First-principles data

Hf2Nb2C3 (P-1), neutral Hf_i, calculated in a cell of 35 atoms / HSE06 / DOS near EF (about ±0.4 eV): 0.265 states/eV per atom
YFe2O6 (P-31m) / r²SCAN / maximum local spin moment: 2.057 μ_B
HfGe (Fm-3m) / optB88-vdW / atomic volume: 20.3 A^3/atom
UCu5 (F-43m), neutral Cu-on-U antisite, 24-atom cell / r²SCAN / DOS near EF (about ±0.4 eV): 0.611 states/eV per atom / spin polarisation near the Fermi level: 34.25 % / maximum local spin moment: 2.143 μ_B
RuAl2 (Fddd), Se substituting for Ru, 1 in 8 / HSE06 (remark: doubtful: it includes the strain energy of another functional's geometry) / substitutional energy: 5.50 eV
Hf3TaSe8 (P-3m1), neutral Vac_Se (site 3 of 4), relative to the pure elements, supercell of 36 atoms / rev-vdW-DF2 (remark: doubtful: it includes the strain energy of another functional's geometry) / defect formation enthalpy ΔHf: 3.79 eV
RuNiCu2 (R3m) / SevenNet-0 (machine-learned potential) / bulk modulus B: 169 GPa
Ca2CuO3(100) slab (Immm), 9.7 Å thick / PBEsol+U / E_vac − EF: 3.08 eV
Zr3Ti2Ag (P4/mmm), (110) surface, 10.8 Å film / HSE12 / DOS near EF (about ±0.2 eV): 0.785 states/eV per atom
Pt3TeS4Se, P substituting for S (site 1 of 2) in a sheet, 1 in 16 / r²SCAN / substitutional energy: 1.07 eV
Pb3CdS2Se2 (R3m), As_S (next to 3 Cd and 3 Pb), site fraction 1/8 / revTPSS (remark: doubtful: the moment doesn't fit the electron count, so bands are partly filled on this k-mesh) / calculated maximum bandgap in the neighbourhood of the Fermi energy: 0.488 eV / calculated highest occupied to lowest unoccupied eigenvalue gap: 0.000 eV
Pd5SnSe (P4/mmm) / HISS / DOS near EF (about ±0.4 eV): 0.413 states/eV per atom